Simulation summary

formula	symmetry	case	theory	remark	result
Pd₂SbTe₂	P6₃/mmc, No. 194	-	r2SCAN+rVV10	-	energy of exfoliation 38.7 meV Å⁻²; E_exfoliation 112 meV atom⁻¹; density of states D(E_F) of the free-standing layer 0.48 per eV per atom; monolayer WF 4.99 eV; out-of-plane distance between a layer's outermost nuclei 5.45 Å
Cu₂MgO₄ (copper magnesium oxide)	I4₁/a, No. 88	Sc_Mg center	HSE06 hybrid DFT	-	(+1/0) level relative to the valence band maximum 2.00 eV; (+1/0) level's depth below the conduction band minimum 0.12 eV
O₈SiZr₃	I4̄2m, No. 121	Hᵢ center	HSE06 hybrid DFT	-	(+1/-1) level relative to the valence band maximum 4.20 eV; (+1/-1) level's depth below the conduction band minimum 1.46 eV
SrLaPd4In2	P-6m2	(0001) surface, ending in Sr over Pd	r2SCAN meta-GGA	-	E_vac − E_F 2.45 eV
intermetallic FeCo₃Ga₂	P3̄m1, No. 164	(101̄0) surface plane, FeCo₂Ga termination above FeCo₂Ga	r2SCAN meta-GGA	-	E_vac − E_F 4.37 eV
BaP₄Te₂	Pnma, No. 62	Se_P center, site 4c at 0.1 0.25 0.67	r2SCAN+rVV10 with HSE06 band edges	further charges may be stable	full width at half maximum of the emission band at room temperature for hole capture at charge -1 0.31 eV
Sr4AlNbO8	P21/c	Ni on Nb's site	r2SCAN with HSE06 band edges	-	full width at half maximum of the emission band at room temperature for hole capture at charge -2 0.65 eV
Ca₆SnO₈ (calcium tin oxide)	Fm3̄m, No. 225	F_O center, site 24e at 0.22 0 0	r2SCAN with HSE06 band edges	-	unpaired-electron count n_unp at a net charge of +1 0.00; unpaired-electron count n_unp at a net charge of 0 1; unpaired-electron count n_unp at a net charge of -1 0.00